{"formula": "orthorhombic CaNi2Pd2Al6", "sg": "Amm2", "xc": "PET-OMat-S (machine-learned potential)", "remark": "without LO-TO splitting", "ω_max(Γ) [cm-1]": 337}
{"formula": "orthorhombic Ga2Al2B3N7", "sg": "Imm2", "xc": "r²SCAN+rVV10", "directional harmonic mean hole mass ⟨1/m_h*⟩⁻¹ [mₑ]": 0.821}
{"formula": "CaNi2As2", "sg": "P4/nmm", "case": "-1.5% biaxial strain in the (001) plane", "xc": "PBEsol+DMFT", "maximum long-time d-shell magnetic moment in the paramagnetic phase [Bohr magnetons]": 0.103, "largest instantaneous d-shell magnetic moment [Bohr magnetons]": 0.982, "mass enhancement factor": 1.311}
{"formula": "trigonal Sn3SeTe2", "sg": "P-3m1", "case": "-0.5% [0001] uniaxial strain", "xc": "GGA-PBEsol", "remark": "without LO-TO splitting", "ω_max(Γ) [cm-1]": 142}
{"formula": "orthorhombic Pb2Ge2SSe3", "sg": "Cmmm", "xc": "GGA-PBEsol", "heat of formation [eV atom⁻¹]": -0.32}
{"formula": "rhombohedral Mg2LuTaO6", "sg": "R3", "xc": "HSE", "heat of formation [eV atom⁻¹]": -3.14}
{"formula": "monoclinic C8H18N2S4", "sg": "C2/m", "xc": "r²SCAN+D3(BJ)", "V/N [Å3/atom]": 10.7}
{"formula": "hexagonal YPd2Al3", "sg": "P6/mmm", "case": "fixed UPd2Al3 cell", "xc": "GGA-PBEsol", "incompressibility [GPa]": 128}
{"formula": "monoclinic C26H12Br4FeO2S12", "sg": "C2/c", "xc": "HSE06+D3(BJ)", "net magnetic moment μ [μB/atom]": 0.07}
{"formula": "tetragonal Nb2VPt", "sg": "P4_2/mmc", "case": "ferromagnetic (110) sheets with alternating magnetization", "xc": "r²SCAN", "net magnetic moment μ [μB/atom]": 0.00}
{"formula": "tetragonal Pb2HfTiO6", "sg": "I4/mmm", "xc": "PET-MAD-S 1.6 (machine-learned potential)", "V/N [Å3/atom]": 13.1}
{"formula": "TaMoO5", "sg": "P4/nmm", "xc": "LDA", "theoretical band gap [eV]": 0.00}
{"formula": "tetragonal Zr4CuNi", "sg": "I422", "xc": "PET-OMat-S (machine-learned potential)", "incompressibility [GPa]": 114}
{"formula": "rhombohedral Sr2SnI6", "sg": "R-3m", "xc": "HLE17", "electron effective mass m* [mₑ]": 0.60}
{"formula": "tetragonal Pb2TiO3F2", "sg": "P4/nmm", "xc": "GGA-PBEsol", "heat of formation [eV atom⁻¹]": -2.38}
{"formula": "orthorhombic LaLu2TaO7", "sg": "Cmcm", "xc": "SCAN+rVV10", "directional harmonic mean hole mass ⟨1/m_h*⟩⁻¹ [mₑ]": 1.470, "median of the optical transition energies [eV]": 9.091}